LiLu2AgMg8S12 (C2) | DFT-r2SCAN | atomic volume: 18.4 Å3/atom
Ni5MnTi2O12 (R3) | r2SCANh | atomic volume: 9.6 Å3/atom
GdCo3Ni2 (P6/mmm) | DFT-r2SCAN | atomic volume: 13.8 Å3/atom
SrN2 (I4/mmm) | DFT-r2SCAN | atomic volume: 15.4 Å3/atom